First-principles data

Formula	Symmetry	System	Functional	Remark	Substitution energy [eV]
GeNi2Zn3	Fd-3m	substitutional Fe on the Ni site, sublattice concentration 1/8	PET-OMat-S (machine-learned potential)	-	0.58
PtSe4Sn	P-3m1	substitutional Sb on the Sn site, sublattice concentration 1/4	r²SCAN+rVV10	-	0.85
HgMgTe4Zn2	I-4	substitutional Li on the Zn site (site 1 of 2), sublattice concentration 1/8	hybrid DFT (HSE06)	doubtful	0.45
CaCsP	P4/nmm	substitutional K on the Ca site, sublattice concentration 1/8	MACE-MPA-0 (machine-learned potential)	-	1.71
Ca3LaPt8	Cm	Y substituting for Ca (next to 4 Ca and 12 Pt), 1 in 9	TM	doubtful: it includes the strain energy of another functional's geometry	-0.74
AsS2Sc4Si	P2/m	substitutional Zn on the Si site, sublattice concentration 1/4	DFT (r2SCAN)	-	1.49
IrO2	Pa-3	Cl substituting for O, 1 in 16	DFT (r2SCAN)	-	3.08
InGa6As7	I-4m2	Sb substituting for As (site 4 of 4), 1 in 35	hybrid DFT (HSE06)	doubtful: it includes the strain energy of another functional's geometry	0.64